Simulation summary

[GGA-PBEsol] Au4Lu [I4/m], (110) face, 14.1 Å film: mean density of states in a window of roughly ±0.2 eV centred on E_F = 0.363 states/eV per atom
[r2SCAN-L] Cu2Pt3W [P4/mmm]: mean density of states in a window of roughly ±0.2 eV centred on E_F = 0.571 states/eV per atom
[r2SCAN+rVV10] PdTiZr2Te8 [Pm], nanosheet, 2 layers: mean density of states in a window of roughly ±0.2 eV centred on E_F = 0.291 states/eV per atom
[r²SCAN] Pd2IrMg6 [P-3m1], (10-10) face, 7.9 Å film (remark: doubtful): mean density of states in a window of roughly ±0.2 eV centred on E_F = 0.393 states/eV per atom
[BEEF-vdW] Ni4Co2Zr [I4/mmm], (101) face, 11.0 Å film: mean density of states in a window of roughly ±0.2 eV centred on E_F = 1.200 states/eV per atom, degree of spin polarisation around E_F = -50.98 %, max. atomic spin moment m_s = 1.678 μB
[HSE] Ti2Zr3N5 [Immm], (010) face, 8.9 Å film: mean density of states in a window of roughly ±0.2 eV centred on E_F = 0.431 states/eV per atom
[HSE] AlAuTi [I4mm], (100) face, 8.8 Å film: mean density of states in a window of roughly ±0.2 eV centred on E_F = 0.487 states/eV per atom
[r²SCAN] Sc2Pd3Au4 [C2/m], (100) surface, 8.6 Å film: mean density of states in a window of roughly ±0.2 eV centred on E_F = 0.565 states/eV per atom
[r²SCAN] Ag2ClF2 [Fddd], (001) face, 4.7 Å film: mean density of states in a window of roughly ±0.2 eV centred on E_F = 0.445 states/eV per atom
[HISS] MgVRu2 [P4/mmm], (110) surface, 4.2 Å film: mean density of states in a window of roughly ±0.2 eV centred on E_F = 0.584 states/eV per atom
[GGA-PBEsol] Ga5N2P3 [Imm2]: mean density of states in a window of roughly ±0.2 eV centred on E_F = 0.009 states/eV per atom, G_H = 63.67 GPa, Young's modulus E in the Hill approximation = 159.3 GPa, Poisson's ratio (Hill) = 0.251, empirically predicted hardness H_V = 9.614 GPa, polycrystalline longitudinal sound velocity = 6.299 km/s
[BLYP] Pt2YMg [P4/mmm], (110) face, 7.3 Å film (remark: doubtful): mean density of states in a window of roughly ±0.2 eV centred on E_F = 0.298 states/eV per atom